Calculated properties

Crystal & Space group & Case & experiment & Functional & VBM depth below vacuum [eV] \\
\hline
gallium(II) telluride & R3m & two-dimensional structure, 1 layer & GaTe (C2/m): ionisation energy = 4.95 eV & optB88-vdW & 5.43 \\